First-principles data

Crystal & Space group & Case & Functional & Quadrupole coupling eQVzz/h of ⁴³Ca [MHz] & Net spin on the atom (in its Voronoi cell) [electrons] \\
\hline
α-Al$_2$O$_3$ & R$\bar{3}$c & Ca$_{\mathrm{Al}}$-Y$_{\mathrm{Al}}$ associate, charge 0, spin 1/2, about C1 symmetry, nucleus: Ca with 6 O at 2.04 to 2.47 Å, part of the defect, 2.47 Å from the atom with the most spin & PBEsol on HSE06 geometries & -5.69 & 0.000 \\